Computed values

According to HSE06, Be3P2 (space group P42/nmc) has a calculated band gap Eg of 1.41 eV.
At the r²SCAN level, VWCr (space group Cmcm) shows an interband contribution to ε2 at 0.5 eV of 73, an interband contribution to ε2 at 0.75 eV of 56, an interband contribution to ε2 at 1 eV of 43, an interband contribution to ε2 at 1.25 eV of 37, an interband contribution to ε2 at 1.5 eV of 31 and an interband contribution to ε2 at 2 eV of 27.
According to r2SCAN+rVV10, Sr3CeTh2P6 (space group C2/m) has a ⟨V_Bader⟩(Sr) of 19.4 Å3, a ⟨V_Bader⟩(Ce) of 20.1 Å3, a ⟨V_Bader⟩(Th) of 22.4 Å3 and a ⟨V_Bader⟩(P) of 33.7 Å3.
According to r2SCAN+rVV10, C20H12F4N2 (space group P2_1/c) has an energy above the convex hull of 343 meV atom⁻¹, an E_coh per atom of 5.31 eV/atom and a density of 1.62 g/cm^3.
At the r²SCAN level, V7Cr (space group I4/mmm) (remark: elastically unstable) shows a stiffness coefficient c11 of 176 GPa, a stiffness coefficient c12 of 192 GPa, a stiffness coefficient c13 of 105 GPa, a stiffness coefficient c33 of 234 GPa, a stiffness coefficient c44 of 8.4 GPa and a stiffness coefficient c66 of 71.5 GPa.
According to r²SCAN, Na2MgIrO4 (space group P2/m) has a calculated width of the forbidden gap in the insulating spin sub-band of 2.40 eV.
At the r²SCAN level, Sr2AgZn4Ga3 (space group P-4m2) shows a density of states at the Fermi level of 0.44 per eV per atom.
At the r2SCAN+U level, SrCo3(PO4)3 (space group Imma) shows a mh* along c of 2.1 mₑ, a mh* (∥ a) of 5.0 mₑ and an effective mass of holes in the b direction of 39 mₑ.
According to r2SCAN+rVV10, Li3ScI6 (space group C2) has an enthalpy of formation of -1.39 eV/atom.
According to r2SCAN+rVV10, C28H38Br2Cu2N2P2PtS2 (space group P-1) has a Cu quadrupolar coupling constant CQ (absolute value) of 32.4 MHz, a position of the highest-frequency peak in the copper NQR spectrum of 17.9 MHz, a principal EFG component Vzz at the P site of -5.62 ×10²¹ V/m², an electric field gradient asymmetry η at the phosphorus nucleus of 0.07, a principal EFG component Vzz at the S site of -22.9 ×10²¹ V/m² and an electric field gradient asymmetry η at the sulfur nucleus of 0.78.
According to HSE06, Fe2Pt2O7 (space group Fd-3m) has a calculated minimum direct band gap of 2.71 eV and a calculated band-gap energy (incl. SOC) of 2.60 eV.
At the r²SCAN level, C7H11N3O4 (space group P2_1) shows a band gap Eg neglecting spin-orbit coupling (r2SCAN) of 4.28 eV.
At the r2SCAN+rVV10 level, Ag2PdAuBr6 (space group P1) shows a net magnetic moment μ of 0.00 Bohr magnetons per atom.
According to r2SCAN+rVV10, KTl2NbS4 (space group Pmn2_1) has a principal EFG component Vzz at the K site of 0.96 ×10²¹ V/m², an electric field gradient asymmetry η at the potassium nucleus of 0.54, a K quadrupolar coupling constant CQ (absolute value) of 1.41 MHz, a position of the highest-frequency peak in the potassium NQR spectrum of 0.736 MHz, a principal EFG component Vzz at the Tl site of -13.0 ×10²¹ V/m² and an electric field gradient asymmetry η at the thallium nucleus of 0.50.
According to HSE06, K2MnS2 (space group Ibam) has a calculated minimum direct band gap of 3.78 eV.
At the r²SCAN level, Y3NS3 (space group Pnma) shows a principal EFG component Vzz at the N site of 1.15 ×10²¹ V/m², an electric field gradient asymmetry η at the nitrogen nucleus of 0.79, a N quadrupolar coupling constant CQ (absolute value) of 0.567 MHz and a position of the highest-frequency peak in the nitrogen NQR spectrum of 0.537 MHz.
According to r²SCAN, HfAu2Zn (space group P63/mmc) has a bulk resistivity times mean free path along the axis where the product is largest of 20.5 ×10⁻¹⁶ Ω m².
According to r2SCAN+rVV10, Ba2GeS4 (space group Pnma) has an electron density-of-states effective mass of 0.93 mₑ, an effective density of states in the conduction band at 300 K of 2.2e+19 per cm³, an energy separation to the next conduction band of 0.09 eV, a mh* of 0.88 mₑ, a hole density-of-states effective mass of 1.7 mₑ and an effective DOS Nv (T = 300 K) of 5.7e+19 per cm³.
According to r2SCAN+U, Co2CrTi3(PO4)6 (space group R3) has a number of electrons in occupied 3p states per P atom of 1.0, an occupied P 3p band center relative to the valence band maximum of -7.85 eV, a number of electrons in occupied 2p states per O atom of 5.0 and an occupied O 2p band center relative to the valence band maximum of -5.62 eV.
At the r²SCAN level, LuNi2Si2 (space group I4/mmm) shows a R(450 nm) of 37 %, a R(550 nm) of 42 %, a R(633 nm) of 51 % and a R(650 nm) of 54 %.
According to r2SCAN+U+rVV10, Rb4NiSbCl12 (space group Cmmm) has an absolute local spin moment on Ni including SOC of 1.20 Bohr magnetons and a total spin magnetic moment with spin-orbit coupling of 1.00 μB per formula unit.
At the r²SCAN level, Ti4NbPt5 (space group P4/mmm) shows a ⟨V_Bader⟩(Ti) of 9.8 Å3, a ⟨V_Bader⟩(Nb) of 13.3 Å3 and a ⟨V_Bader⟩(Pt) of 20.5 Å3.
At the r²SCAN level, Co4Zn3 (space group I4/mmm) shows a real dielectric function ε1(633 nm) of -12 and an imaginary part of the dielectric function at 633 nm of 24.
At the r2SCAN+U+rVV10 level, Fe(CO3)(SO4) (space group P-1) shows a maximum spin moment within an atomic sphere of 3.92 Bohr magnetons.